First-principles data

Pt2IrFe [No. 65] was studied in DFT-r2SCAN, where its mean Fe Bader volume equals 9.9 Å³, its mean Ir Bader volume equals 15.3 Å³ and its mean Pt Bader volume equals 16.2 Å³.

Li2NiPO4F [No. 62] was studied in r2SCAN+U, where its cell volume per atom equals 9.8 Å³/atom.

Within DFT-r2SCAN, GaMnDy [No. 189] is found to have a ρλ along the worst axis of 172 ×10⁻¹⁶ Ω m².

Within r2SCAN+rVV10, HgCu2I3Cl [No. 8] is found to have a shortest Cu–Cl distance of 2.30 Å, a shortest Cu–I distance of 2.59 Å and a shortest Hg–Cl distance of 2.75 Å.